Calculated properties

| compound | symmetry | system | theory | remark | result |
|---|---|---|---|---|---|
| indium monoselenide | - | nanosheet, +2% biaxial strain in its plane | hybrid DFT (HSE06) | doubtful: the step to a band edge, which was taken from another method's bands, may not hold here | ionization potential (IP) 6.29 eV |
| tetragonal ordered PbZr0.5Ti0.5O3 | P4mm, tetragonal | - | DFT (LDA) | - | directionally averaged hole effective mass (harmonic mean) 0.491 m_e |